Simulation summary

According to DD-PBE0 on HSE06 geometries, S on O's site next to Sn on Hf's site in monoclinic HfO2 [P21/c] (charge +1, spin 1/2, on the O site with 3 Hf at a mean 2.08 Å, about C1 symmetry, nucleus: S with 1 Sn at 2.33 Å, 2 O at 2.37 to 2.61 Å and 3 Hf at 2.48 to 2.88 Å, part of the defect and with the most spin) (remark: this charge is never the stable one) has a ³³S NQCC of -27.4 MHz and a N↑ − N↓ in the atom's Voronoi cell of 0.479 electrons.